hybrid DFT (HSE06) run on Ba3Al3P5 (R-3c), (01-12) surface, ending in Al over P and Ba, from the bulk band edges finished: ionization potential = 4.4 eV
DFT (r2SCAN) run on trigonal Ba3O2S (10-11) surface (P-3m1), terminated by half a plane of S, with Ba beneath, from the bulk band edges finished: ionization potential = 4.4 eV
hybrid DFT (HSE06) run on orthorhombic Ba6Mg7F26 (011) surface (Immm), terminated by Ba (out of BaF2), with 2 F beneath, from the bulk band edges finished: ionization potential = 8.9 eV
hybrid DFT (HSE06) run on Be4Te3Se (P-4m2), (001) surface, ending in half a plane of Be over Se, from the bulk band edges finished: ionization potential = 5.7 eV
hybrid DFT (HSE06) run on tetragonal Ag2PdF6 (110) surface (P42/mnm), F-terminated, with 2 F beneath, from the bulk band edges finished: ionization potential = 8.2 eV
hybrid DFT (HSE06) run on orthorhombic sodium tetrafluoroborate (001) surface, F-terminated, with NaBF2 beneath, from the bulk band edges finished: ionization potential = 11.1 eV
hybrid DFT (HSE06) run on rhombohedral MgCdO2 (10-14) surface (R-3m), O-terminated, with MgCd beneath, from the bulk band edges finished: ionization potential = 5.7 eV
hybrid DFT (HSE06) run on tetragonal Cu4TiTe4 (101) surface (I-42m), terminated by half a plane of Cu, with Te beneath, from the bulk band edges finished: ionization potential = 5.1 eV
r2SCAN+rVV10 run on tetragonal Mg4Te3Se (114) surface (P-4m2), Mg4Te3Se-terminated, with Mg4Te3Se beneath, from the bulk band edges finished: ionization potential = 6.1 eV
hybrid DFT (HSE06) run on monoclinic AgCd2GaSe2S2 (010) surface (Cm), AgCd2GaSe2S2-terminated, with AgCd2GaSe2S2 beneath, from the bulk band edges finished: ionization potential = 5.9 eV
hybrid DFT (HSE06) run on rhombohedral HgCdS2 (10-14) surface (R3m), terminated by half a plane of HgCd, with 2 S beneath, from the bulk band edges finished: ionization potential = 6.0 eV
DFT (r2SCAN) run on orthorhombic BiCuPdS3 (100) surface (P212121), Bi-terminated, with half a plane of S, Bi, Cu, 2 Pd, Cu and 6 S beneath, from the bulk band edges finished: ionization potential = 4.0 eV
DFT (r2SCAN) run on cubic Rb3YF6 (110) surface (Fm-3m), terminated by 2 F, with Rb3YF2 beneath, from the bulk band edges finished: ionization potential = 7.8 eV
hybrid DFT (HSE06) run on Sr3EuRhO6 (R-3c), (11-20) surface, ending in 2 Sr over 2 O, from the bulk band edges finished: ionization potential = 3.8 eV
hybrid DFT (HSE06) run on beta-silver tetraiodomercurate (001) surface, terminated by half a plane of Ag, with 2 I beneath, from the bulk band edges finished: ionization potential = 6.6 eV
r2SCAN+rVV10 run on cubic Mg3HgTe4 (100) surface (P-43m), terminated by half a plane of Mg, with 2 Te beneath, from the bulk band edges finished: ionization potential = 6.5 eV